Calculated properties

With HISS, we obtain for a Si dangling bond (backed by one Ge, one O and one Si) with Sb in place of the Si near the interface of HfO2/SiO2 on Si0.75Ge0.25(001) strained to Si (interface 1 (upper (001) face of Si0.75Ge0.25 under SiO2), 0.6 Å into Si0.75Ge0.25) (remark: one site in one model; one charge is only metastable; the same calculation in HSE06 missed its lab check) a transition level above valence band of Si0.75Ge0.25 (0/-1) of 1.76 eV, a transition level above valence band of Si0.75Ge0.25 (0/-2) of 1.61 eV and a transition level above valence band of Si0.75Ge0.25 (-1/-2) of 1.47 eV.